First-principles data

At the PET-MAD-S 1.6 (machine-learned potential) level, a V_Si^0 center in Ge11Si [R3] (48-atom supercell, Si-rich conditions) shows an E_f of 2.43 eV.
At the WC level, a Cu_Ge^0 center in Au8CuGe2 [C2/m] (pure-element reservoirs, 33-atom supercell) (remark: doubtful: it includes the strain energy of another functional's geometry) shows an E_f of 0.15 eV.
At the MS0 level, a B_i^0 center in Zr5NbC6 [C2/m] (pure-element reservoirs, 36-atom supercell) (remark: doubtful: it includes the strain energy of another functional's geometry) shows an E_f of 2.34 eV.
According to r2SCAN meta-GGA, a Bi_Cd^0 center in Cd2BiAsO6 [Cmc2_1] (pure-element reservoirs, 40-atom supercell) has an E_f of 1.91 eV.
According to r2SCAN meta-GGA, an Al_Mg^0 center in MgAl2Se4 [P-42m] (pure-element reservoirs, 28-atom supercell) has an E_f of 2.73 eV.
According to r²SCAN+D3(BJ)-ATM, a V_Ta^0 center (site 3 of 3) in Ta6Nb2CN3 [P2/m] (pure-element reservoirs, 24-atom supercell) has an E_f of 2.71 eV.
According to DFT-LDA, a Pt_i^0 center in Ca3Pt2Ge3 [P2_1/m] (pure-element reservoirs, 32-atom supercell) (remark: doubtful: it includes the strain energy of another functional's geometry) has an E_f of 0.16 eV.
According to r2SCAN meta-GGA, a V_Ru^0 center in RuCl2Br [Cc] (pure-element reservoirs, 32-atom supercell) (remark: doubtful: it includes the strain energy of another functional's geometry) has an E_f of 2.21 eV.
According to DFT (PBEsol), a V_In^0 center (site 3 of 5) in In5GaP5As [Pmm2] (pure-element reservoirs, 24-atom supercell) (remark: doubtful) has an E_f of 4.11 eV.
According to DFT (PBEsol), a neutral Sc vacancy (site 3 of 3) in YSc3In2N6 [C2] (36-atom cell, from the pure elements) (remark: doubtful) has an E_f of 9.33 eV.
According to DFT (PBEsol), a V_Ti^0 center (site 1 of 2) in Ti6ZnBi [P-6m2] (pure-element reservoirs, 24-atom supercell) has an E_f of 1.48 eV.
According to HSE06 hybrid DFT, a neutral Si vacancy (6-fold site) in LaRhSi2 [P21/m] (32-atom cell, from the pure elements) (remark: doubtful: it includes the strain energy of another functional's geometry) has an E_f of 1.36 eV.